Calculated properties

VReS2Se2 (No. 156) by PBE+D3(BJ) -> DOS near EF (about ±0.2 eV) 0.899 states/eV per atom, spin polarisation near the Fermi level -10.71 %, maximum site-projected spin moment 0.270 μB
SiC (P3m1), +0.75% biaxial strain in the (0001) plane by GGA-PBE -> strain energy per atom 2.058 meV per atom, mean biaxial stress (tension positive) 4.211 GPa
Ti3VSi2Ge2 (No. 47), (001)-plane biaxial strain: +1.6% by GGA-PBE (remark: doubtful: the average over energy may be far from the value at the Fermi level itself, and can even change the other way) -> DOS near EF (about ±0.2 eV) 0.680 states/eV per atom
CaHgCl4, ultrathin sheet by GGA-PBE -> mean nearest-neighbour distance 2.740 Å, thickness excluding van der Waals radii 2.878 Å, cell parameter a 4.077 Å, cell parameter along the b axis 6.991 Å, mean Hg-site bond distance (CN = 6) 2.737 Å
Co2Ni2PbGe (No. 156) by DFT-LDA -> volume 12.5 Å³ per atom
NbTeF2 (No. 123), (001)-plane biaxial strain: +3.6% by GGA-PBEsol -> strain along the (001) plane normal -0.556 %
InGe2NbO6 (P4/mmm) by GGA-PBEsol -> wavenumber of the lowest-lying optical phonon at the Brillouin zone centre (negative if imaginary) -298.1 cm⁻¹
PbSi5 (No. 156) by GGA-PBEsol -> volume 23.1 Å³ per atom